crystal, case, functional, remark, result
wurtzite Al0.75Sc0.25N co-doped with Zn on 8.33% of cation sites and O on 8.33% of anion sites, "zero stress, single Al32Sc12Zn4N44O4 SQS, monodomain state", LDA, not checked against measurements, "e33 piezoelectric coefficient 2.59 C/m²; e31 piezoelectric coefficient -0.77 C/m²; e15 piezoelectric coefficient -0.30 C/m²; effective piezoelectric stress coefficient e31,f of a clamped film -2.35 C/m²"
wurtzite AlN doped with 8.33% Sc on the cation sites, "(0001)-oriented film at 0% biaxial strain, single Al44Sc4N48 special quasirandom structure, monodomain", r²SCAN+rVV10, not checked against measurements, "e33 piezoelectric coefficient 1.75 C/m²; e31 piezoelectric coefficient -0.64 C/m²; e15 piezoelectric coefficient -0.30 C/m²; effective piezoelectric stress coefficient e31,f of a clamped film -1.27 C/m²"
"wurtzite ZnO alloyed with Li and B at 25% and 25% of the cation sites, respectively", "zero stress, single Zn24Li12B12O48 SQS, monodomain state", HSE06, not checked against measurements, "e33 piezoelectric coefficient 0.63 C/m²; e31 piezoelectric coefficient -0.54 C/m²; e15 piezoelectric coefficient -0.29 C/m²; effective piezoelectric stress coefficient e31,f of a clamped film -0.83 C/m²"
wurtzite GaN doped with 8.33% In on the cation sites, "(0001)-oriented film at 0% biaxial strain, single Ga44In4N48 special quasirandom structure, monodomain", PBEsol, not checked against measurements, "e33 piezoelectric coefficient 0.79 C/m²; e31 piezoelectric coefficient -0.45 C/m²; e15 piezoelectric coefficient -0.30 C/m²; effective piezoelectric stress coefficient e31,f of a clamped film -0.65 C/m²"
wurtzite Al0.67Sc0.33N doped with 8.33% Ga on the cation sites, "(0001)-oriented film at +2% biaxial strain, single Al28Sc16Ga4N48 special quasirandom structure, monodomain", LDA, not checked against measurements, "e33 piezoelectric coefficient 3.67 C/m²; e31 piezoelectric coefficient -0.81 C/m²; e15 piezoelectric coefficient -0.15 C/m²; effective piezoelectric stress coefficient e31,f of a clamped film -4.26 C/m²"
"wurtzite GaN alloyed with Mg and Sn at 4.17% and 4.17% of the cation sites, respectively", "zero stress, single Ga44Mg2Sn2N48 SQS, monodomain state", PBEsol, not checked against measurements, "e33 piezoelectric coefficient 0.82 C/m²; e31 piezoelectric coefficient -0.45 C/m²; e15 piezoelectric coefficient -0.31 C/m²; effective piezoelectric stress coefficient e31,f of a clamped film -0.66 C/m²"
polar orthorhombic HfO2 (space group Pca2_1) with 6.25% of the cations replaced by Sc and 3.12% by W, "σ = 0, Hf29Sc2WO64 SQS (one configuration), monodomain, direction 1 = longest axis, direction 3 = +P defined from the fluorite structure", PBEsol, not checked against measurements, e33 piezoelectric coefficient -1.39 C/m²; e31 piezoelectric coefficient -1.81 C/m²; e32 piezoelectric coefficient -1.49 C/m²; e15 piezoelectric coefficient -0.28 C/m²; e24 piezoelectric coefficient 0.68 C/m²
wurtzite Al0.75Sc0.25N:Zr with 6.25% cation-site substitution and 2.08% of cation sites vacant for charge compensation, "(0001)-oriented film at -2% biaxial strain, single Al32Sc12Zr3N48 special quasirandom structure, monodomain", LDA, not checked against measurements, "e33 piezoelectric coefficient 2.55 C/m²; e31 piezoelectric coefficient -0.78 C/m²; e15 piezoelectric coefficient -0.38 C/m²; effective piezoelectric stress coefficient e31,f of a clamped film -2.30 C/m²"
polar orthorhombic (Pca21) ZrO2 with La on 6.25% of the cation sites and compensating vacancies on 1.56% of the O sites, "(001) film at 0% biaxial strain, one quasi-random Zr30La2O63 cell, single domain, axis 1 the long one and 3 along the polarization as counted from fluorite", r²SCAN+rVV10, not checked against measurements, e33 piezoelectric coefficient -1.67 C/m²; e31 piezoelectric coefficient -1.64 C/m²; e32 piezoelectric coefficient -1.91 C/m²; e15 piezoelectric coefficient -0.30 C/m²; e24 piezoelectric coefficient 0.68 C/m²
"wurtzite GaN alloyed with Mg and Zr at 16.7% and 16.7% of the cation sites, respectively", "zero stress, single Ga32Mg8Zr8N48 SQS, monodomain state", r2SCAN, not checked against measurements, "e33 piezoelectric coefficient 1.71 C/m²; e31 piezoelectric coefficient -0.49 C/m²; e15 piezoelectric coefficient -0.26 C/m²; effective piezoelectric stress coefficient e31,f of a clamped film -1.24 C/m²"
wurtzite GaN with Lu on 16.7% of the cation sites, "stress-free, one quasi-random Ga40Lu8N48 cell, single domain", HSE06, not checked against measurements, "e33 piezoelectric coefficient 1.25 C/m²; e31 piezoelectric coefficient -0.50 C/m²; e15 piezoelectric coefficient -0.29 C/m²; effective piezoelectric stress coefficient e31,f of a clamped film -0.98 C/m²"
HfO2 in the polar orthorhombic Pca2_1 structure with Y replacing 6.25% of the cations and O vacancies on 1.56% (compensating) and 1.56% (uncompensated) of the O sites, "σ = 0, Hf30Y2O62 SQS (one configuration), monodomain, direction 1 = longest axis, direction 3 = +P defined from the fluorite structure", r²SCAN+rVV10, not checked against measurements, e33 piezoelectric coefficient -1.42 C/m²; e31 piezoelectric coefficient -1.23 C/m²; e32 piezoelectric coefficient -1.32 C/m²; e15 piezoelectric coefficient -0.16 C/m²; e24 piezoelectric coefficient 0.64 C/m²